{"compound": "Sb7SiZr4", "space_group": "#6", "method": "r2SCAN meta-GGA", "volume per atom [Å³/atom]": 23.3}